First-principles data

GGA-PBEsol predicts that Hg3S2Se in P-3m1 (remark: doubtful) has a density of states at the Fermi level of 0.450 states/eV per atom.

PW91 gives Sr2ZrRuO6 in P4/mmm (started as P4/mmm) a density of states at the Fermi level of 0.437 states/eV per atom.

DFT-LDA gives TaZrC2 in P4/mmm a density of states at the Fermi level of 0.280 states/eV per atom, a mean Fermi velocity of 7.566 10⁵ m/s, a shear modulus (Hill average) of 217.5 GPa, a Young's modulus (Hill average) of 526.8 GPa, an elastic constant C11 of 574.8 GPa and an elastic constant C12 of 213.1 GPa.

vdW-DF gives RuV2TaCN3 in P3m1 a density of states at the Fermi level of 0.600 states/eV per atom.

GGA-PBE predicts that TiP-type molybdenum monocarbide (remark: doubtful) has a density of states at the Fermi level of 0.347 states/eV per atom.

r2SCAN+D3(BJ) gives NbW2C3 in P-3m1 a density of states at the Fermi level of 0.407 states/eV per atom.

r²SCAN gives PbZrS in P4/nmm (at 1.5 GPa) (remark: doubtful) a density of states at the Fermi level of 0.304 states/eV per atom.

GGA-PBEsol gives Ag3Li in P63/mmc (+3% (0001) biaxial strain) a density of states at the Fermi level of 0.304 states/eV per atom, an energy relative to the unstrained cell of 10.38 meV/atom and a mean in-plane stress, positive in tension of 3.529 GPa.